| Formula | Symmetry | Case | Functional | Remark | Formation energy [eV] |
|---|---|---|---|---|---|
| LiPt₆Pd | P4/mmm | Va_Pt× (next to 4 Pd and 8 Pt), pure-element reservoirs, 32-atom supercell | RPBE | doubtful: it includes the strain energy of another functional's geometry | 1.25 |
| PbMgSeTe | R3m | Va_Te×, pure-element reservoirs, 28-atom supercell | DFT (PBEsol) | - | 1.77 |
| molybdenite (molybdenum disulfide) | P6₃/mmc | Va_S×, Mo-rich case, periodic cell with 24 atoms | DFT-LDA | doubtful: it includes the strain energy of another functional's geometry | 1.89 |
| SiGe₇ | Pmm2 | Va_Ge× (site 5 of 5), Si-rich case, periodic cell with 32 atoms | MACE-MPA-0 (machine-learned potential) | - | 2.24 |
| Hf₂S₃Se | - | Va_S× (site 1 of 3) in a sheet, pure-element reservoirs, 36-atom supercell | r2SCAN+D3(BJ) | doubtful: it includes the strain energy of another functional's geometry | 4.31 |
| MoSeTe | P6̄m2 | Se_Mo× (next to 6 Se), pure-element reservoirs, 24-atom supercell | rev-vdW-DF2 | - | 4.30 |
| Si₂GeN₄ | P1 | Va_N× (site 9 of 16), pure-element reservoirs, 28-atom supercell | PET-OMat-S (machine-learned potential) | - | 4.01 |
| Hf2GeSiO8 | I-4 | neutral O vacancy (next to 1 Ge), 24-atom cell, from the pure elements | revTPSS | doubtful: it includes the strain energy of another functional's geometry | 3.67 |
| Ge₂Si₃C₅ | P3m1 | C_Ge× (site 1 of 2), pure-element reservoirs, 40-atom supercell | PBE+D3 | doubtful: it includes the strain energy of another functional's geometry | 2.11 |
| Zr3N4 | I-43d | neutral N vacancy, 28-atom cell, N-rich | r2SCAN meta-GGA | doubtful: it includes the strain energy of another functional's geometry | 4.29 |
| Na3AlGeSe | Cc | neutral Na vacancy (6-fold site), 24-atom cell, from the pure elements | MACE-MPA-0 (machine-learned potential) | - | 0.53 |
| MgZnO2 | P-4m2 | neutral Zn vacancy, 32-atom cell, from the pure elements | MACE-MPA-0+D3(BJ) (machine-learned potential) | - | 4.69 |
| InGaPAs | R3m | Ga_In×, pure-element reservoirs, 28-atom supercell | DFT-LDA | doubtful: it includes the strain energy of another functional's geometry | 0.02 |
| TiSiGe | P2/c | Va_Si×, pure-element reservoirs, 24-atom supercell | DFT (PBEsol) | - | 2.41 |
| Mg₂Zn₂SiGeS₈ | C2/m | Va_S× (next to 1 Mg, 1 Si and 2 Zn), pure-element reservoirs, 28-atom supercell | PET-OMAD-S (machine-learned potential) | - | 1.28 |
| TaNbO₅ | Pm | Nbᵢ×, biaxially strained by +1% in the (001) plane (ordered-cell indices), supercell of 28 atoms, chemical potentials of the pure elements | DFT (PBE) | doubtful: it includes the strain energy of another functional's geometry | 1.72 |
| ScInCS | P3m1 | Va_In×, pure-element reservoirs, 36-atom supercell | PET-OMat-S (machine-learned potential) | - | 3.59 |
| RhCuAl₂ | P4/mmm | Rh_Cu×, pure-element reservoirs, 32-atom supercell | DFT (PBE) | - | -1.72 |
| Si₂CGe | Cm | Va_Si× (site 6 of 6), pure-element reservoirs, 24-atom supercell | DFT (PBEsol) | - | 1.55 |
| InGa₂Al₂As₅ | Cm | Va_Ga× (site 2 of 2), pure-element reservoirs, 30-atom supercell | PBEsol+D3(BJ) | doubtful: it includes the strain energy of another functional's geometry | 3.30 |
| thallium bismuth sulfide (TlBiS₂) | R3̄m | Va_Tl×, pure-element reservoirs, 28-atom supercell | WC | doubtful: it includes the strain energy of another functional's geometry | 1.51 |
| Pt₃SSe₃Te₂ | P3m1 | Va_Pt× (next to 6 Se), pure-element reservoirs, 36-atom supercell | DFT (PBE) | doubtful: it includes the strain energy of another functional's geometry | 2.45 |
| L10 NiFe | P4/mmm | neutral Fe vacancy, 32-atom cell, Ni-rich | r2SCAN meta-GGA | doubtful: it includes the strain energy of another functional's geometry | 1.73 |
| barium titanate (BaTiO₃) | Pm | Va_Ba×, pure-element reservoirs, 30-atom supercell | DFT (PBEsol) | - | 8.99 |